{"formula": "Mo(110), with half a layer of O in threefold hollows (2×1)", "case": "reacted SiH2I2 (split into SiH2 (on O) and 2 × I (on Mo)), coverage 0.89 per nm²", "xc": "r2SCAN on r2SCAN+rVV10 geometries", "remark": "other products may be lower", "adsorbate-modified work function [eV]": 4.43}
{"formula": "0.25 ML O(hcp)/Ru(0001)-(2×2)", "case": "intact adsorbed BuNH2, coverage 0.99 per nm²", "xc": "r2SCAN on r2SCAN+rVV10 geometries", "adsorbate-modified work function [eV]": 4.22}
{"formula": "Ir(111) surface with a 1/4 ML (2×2) oxygen overlayer in fcc hollow sites", "case": "intact adsorbed MeSH, coverage 0.98 per nm²", "xc": "r2SCAN on r2SCAN+rVV10 geometries", "adsorbate-modified work function [eV]": 4.74}